Simulation summary

We ran r2SCAN-D4/SMD//B3LYP-D4 on HF/HCl attack on the Si–N bond of Si(OSiH$_3$)$_2$(NH$_2$)–NHSiH$_3$ (SiON cluster model) in water (microsolvated by 3 additional H2O, c(preassociated etchant) = 1 mol/L, competing associative path, not the lowest path found) (remark: this method missed its lab check; ωB97M-V's Si-N barriers are far below those from measured etch rates) and found that its Gibbs energy barrier at 25 °C (largest rise from the reactants or any minimum reached first) is 51.7 kJ/mol.
When an O atom (bonded to 1 In, 1 Ga and 2 Zn; 2.93 Å from the defect) at interstitial H (charge +1; as a hydroxyl; nearest metals Zn at 2.4 Å, In at 2.6 Å, In at 2.7 Å, Zn at 2.9 Å and Zn at 3.0 Å) in amorphous multicomponent oxide with In, Ga and Zn cations in a mole ratio of 1:1:2 is calculated with r²SCAN (remark: such values missed their lab check; a learned potential made the glass), the quadrupole coupling C_Q of ¹⁷O is 4.58 MHz and the field-gradient asymmetry η is 0.34.
When the reaction MoOCl* → MoO* + Cl* on Mo/Si-terminated tetragonal MoSi2(110) is calculated with harmonic transition-state theory on rev-vdW-DF2 (remark: this method missed its lab check on barriers), the log10 of the forward rate constant in s⁻¹ (200 °C) is -6.9, the log10 of the forward rate constant in s⁻¹ (300 °C) is -3.4, the log10 of the forward rate constant in s⁻¹ (400 °C) is -1.0 and the log10 of the backward rate constant in s⁻¹ (300 °C, per site at unit coverages) is 7.2.
We ran DD-PBE0 on HSE06 geometries on a Nb atom occupying a Si lattice site in beta-silicon nitride (charge -1, spin 1, about Cs symmetry, nucleus: Si with 4 N at 1.66 to 1.76 Å, 3.03 Å from the atom with the most spin, mean of 2 alike) and found that its net spin on the atom (in its Voronoi cell) is 0.019 electrons.